Computed values

At the r2SCAN meta-GGA level, Sc₅RbTe₈ (C2/m, monoclinic) (+2% uniaxial strain along [100], other dimensions held) shows a mean distance to the nearest neighbour of 2.975 Å, a shortest distance from Rb to its first shell of neighbours of 3.917 Å and a longest distance from Rb to its first shell of neighbours of 4.259 Å. According to r2SCAN meta-GGA, Cu₇Ir (P4/mmm, tetragonal) (+5.4% shear strain between [100] and [001]) has a mean distance to the nearest neighbour of 2.470 Å, a shortest distance from Ir to its first shell of neighbours of 2.532 Å and a longest distance from Ir to its first shell of neighbours of 2.653 Å. At the r2SCAN meta-GGA level, InSiO₃ (P3̄1m, trigonal) (on the lattice of InGeO3) shows a mean distance to the nearest neighbour of 1.790 Å and a mean distance from the Si site to its 3 nearest neighbours of 1.683 Å. At the HSE06+D3 level, Al₆Se₅S (P3m1, trigonal) (+3% biaxial strain in the (0001) plane, other dimensions held) shows a mean distance to the nearest neighbour of 2.451 Å, a shortest distance from Se to its first shell of neighbours of 2.464 Å and a longest distance from Se to its first shell of neighbours of 2.465 Å.